Computed values

Hf2N2Se in P6_3/mmc, #194, n-type conduction | HSE06 + SOC | thermopower S with 1e+18 carriers/cm³ at 900 K: -586 uV/K | thermopower S with 1e+19 carriers/cm³ at 900 K: -389 uV/K | thermopower S with 1e+20 carriers/cm³ at 900 K: -199 uV/K | thermopower S with 1e+21 carriers/cm³ at 900 K: -65 uV/K
ordered Mg0.5Zn0.5Te in P-4m2, #115, hole-type charge carriers | r2SCAN + SOC | thermopower S with 1e+18 carriers/cm³ at 900 K: 660 uV/K | thermopower S with 1e+19 carriers/cm³ at 900 K: 462 uV/K | thermopower S with 1e+20 carriers/cm³ at 900 K: 270 uV/K | thermopower S with 1e+21 carriers/cm³ at 900 K: 112 uV/K
DySI in Pmmn, #59, hole-type charge carriers | HSE | thermopower S with 1e+18 carriers/cm³ at 900 K: 729 uV/K | thermopower S with 1e+19 carriers/cm³ at 900 K: 531 uV/K | thermopower S with 1e+20 carriers/cm³ at 900 K: 335 uV/K | thermopower S with 1e+21 carriers/cm³ at 900 K: 155 uV/K
zirconium diarsenide in Pnma, #62, hole-type charge carriers | HSE06 + SOC | thermopower S with 1e+18 carriers/cm³ at 900 K: -6 uV/K | thermopower S with 1e+19 carriers/cm³ at 900 K: -6 uV/K | thermopower S with 1e+20 carriers/cm³ at 900 K: -1 uV/K | thermopower S with 1e+21 carriers/cm³ at 900 K: 36 uV/K
CrY2N4 in P2_1/m, #11, hole-type charge carriers | r2SCAN + SOC | thermopower S with 1e+18 carriers/cm³ at 900 K: 719 uV/K | thermopower S with 1e+19 carriers/cm³ at 900 K: 525 uV/K | thermopower S with 1e+20 carriers/cm³ at 900 K: 326 uV/K | thermopower S with 1e+21 carriers/cm³ at 900 K: 130 uV/K
palladium(II) bromide in C2/c, #15, n-type conduction | r2SCAN + SOC (remark: The undoped crystal's own electrons and holes change the coefficient by 10 μV/K or more up to 10¹⁹ per cm³ at 900 K, and the second set's often at heavier doping and lower temperature too. Those values hang on the gap, and on giving electrons and holes the same relaxation time. r2SCAN usually makes a gap too narrow. HSE06 gives these bands a gap of 1.84 eV) | thermopower S with 1e+18 carriers/cm³ at 900 K: -388 uV/K | thermopower S with 1e+19 carriers/cm³ at 900 K: -472 uV/K | thermopower S with 1e+20 carriers/cm³ at 900 K: -320 uV/K | thermopower S with 1e+21 carriers/cm³ at 900 K: -148 uV/K
Mg2SrSb2 in P-3m1, #164, hole-type charge carriers | r2SCAN + SOC (remark: The undoped crystal's own electrons and holes change the coefficient by 10 μV/K or more up to 10¹⁸ per cm³ at 900 K, and the second set's often at heavier doping and lower temperature too. Those values hang on the gap, and on giving electrons and holes the same relaxation time. r2SCAN usually makes a gap too narrow. HSE06 gives these bands a gap of 1.27 eV) | thermopower S with 1e+18 carriers/cm³ at 900 K: 578 uV/K | thermopower S with 1e+19 carriers/cm³ at 900 K: 395 uV/K | thermopower S with 1e+20 carriers/cm³ at 900 K: 208 uV/K | thermopower S with 1e+21 carriers/cm³ at 900 K: 77 uV/K
chalcopyrite GaAs0.5P0.5, hole-type charge carriers | HSE06 + SOC | thermopower S with 1e+18 carriers/cm³ at 900 K: 647 uV/K | thermopower S with 1e+19 carriers/cm³ at 900 K: 450 uV/K | thermopower S with 1e+20 carriers/cm³ at 900 K: 261 uV/K | thermopower S with 1e+21 carriers/cm³ at 900 K: 110 uV/K
CuIn2AsS2 in I-4m2, electrons | r2SCAN + SOC (remark: The undoped crystal's own electrons and holes change the coefficient by 10 μV/K or more up to 10¹⁸ per cm³ at 300 K, up to 10¹⁹ at 600 K and up to 10¹⁹ at 900 K, and the second set's often at heavier doping and lower temperature too. Those values hang on the overlap, and on giving electrons and holes the same relaxation time. r2SCAN can close a real gap. HSE06 gives these bands a gap of 0.63 eV) | thermopower S with 1e+18 carriers/cm³ at 900 K: -57 uV/K | thermopower S with 1e+19 carriers/cm³ at 900 K: -69 uV/K | thermopower S with 1e+20 carriers/cm³ at 900 K: -73 uV/K
Sn2Sb2Te5 in P-3m1, #164, n-type conduction | r2SCAN + SOC (remark: The undoped crystal's own electrons and holes change the coefficient by 10 μV/K or more up to 10²⁰ per cm³ at 300 K, up to 10²⁰ at 600 K and up to 10²¹ at 900 K, and the second set's often at heavier doping and lower temperature too. Those values, of which some even have their sign reversed, hang on the overlap, and on giving electrons and holes the same relaxation time. r2SCAN can close a real gap. HSE06 gives these bands no gap) | thermopower S with 1e+18 carriers/cm³ at 900 K: 55 uV/K | thermopower S with 1e+19 carriers/cm³ at 900 K: 52 uV/K | thermopower S with 1e+20 carriers/cm³ at 900 K: 13 uV/K | thermopower S with 1e+21 carriers/cm³ at 900 K: -85 uV/K
SrIr2P2 in P3221, holes | r2SCAN + SOC (remark: The undoped crystal's own electrons and holes change the coefficient by 10 μV/K or more up to 10¹⁸ per cm³ at 300 K, up to 10²⁰ at 600 K and up to 10²⁰ at 900 K, and the second set's often at heavier doping and lower temperature too. Those values, of which some even have their sign reversed, hang on the gap, and on giving electrons and holes the same relaxation time. r2SCAN usually makes a gap too narrow. HSE06 gives these bands a gap of 0.51 eV) | thermopower S with 1e+18 carriers/cm³ at 900 K: -53 uV/K | thermopower S with 1e+19 carriers/cm³ at 900 K: -41 uV/K | thermopower S with 1e+20 carriers/cm³ at 900 K: 69 uV/K | thermopower S with 1e+21 carriers/cm³ at 900 K: 148 uV/K
lanthanum tantalate in Pbca, #61, n-type conduction | HSE06 + SOC | thermopower S with 1e+18 carriers/cm³ at 900 K: -639 uV/K | thermopower S with 1e+19 carriers/cm³ at 900 K: -440 uV/K | thermopower S with 1e+20 carriers/cm³ at 900 K: -242 uV/K | thermopower S with 1e+21 carriers/cm³ at 900 K: -62 uV/K